First-principles data

NiCp(NO) adsorbed on Al/Ni-terminated NiAl(110) by optB88-vdW//rev-vdW-DF2 (remark: the same calculation in rev-vdW-DF2 missed its lab check) -> adsorption energy (negative if bound) -2.23 eV, formation energy (against Ni(s), CH4(g), NH3(g), H2O(g) and H2(g)) 6.89 eV